compound; system; functional; remark; diffusion cross-section Q⁽¹⁾ at E = 100 eV [Å²]; diffusion cross-section Q⁽¹⁾ at E = 300 eV [Å²]; diffusion cross-section Q⁽¹⁾ at E = 1000 eV [Å²]; diffusion cross-section Q⁽¹⁾ at E = 3000 eV [Å²]
an isolated pair of neutral I and Re atoms; lowest electronic state found, classical scattering by the repulsive part of the potential, by centre-of-mass energy; scalar-relativistic Hartree-Fock; not checked against measurements; 6.03; 3.85; 2.18; 1.22
two-atom system of uncharged Na and Os in free space; lowest-lying state found, classical elastic scattering, repulsive part of the interaction, vs. relative kinetic energy; scalar-relativistic PBE0; not checked against measurements; 3.62; 2.17; 1.11; 0.560